Simulation summary

## Hg4MgSe4Te [Imm2, no. 44]
PET-OMat-S+D3(BJ) (machine-learned potential) results
remark: without LO-TO splitting
highest zone-center phonon frequency: 282 cm⁻¹

## BaSrPb2Se4 [P2/m, no. 10]
PET-MAD-S 1.6 (machine-learned potential) results
remark: without LO-TO splitting
highest zone-center phonon frequency: 151 cm⁻¹

## Cd2Hg2Se3Te [P3m1]
Stillinger-Weber (force field) results
remark: without LO-TO splitting
highest zone-center phonon frequency: 246 cm⁻¹

## CrTi2ZrN4 [R3m, no. 160]
MACE-MPA-0 (machine-learned potential) results
remark: without LO-TO splitting
highest zone-center phonon frequency: 528 cm⁻¹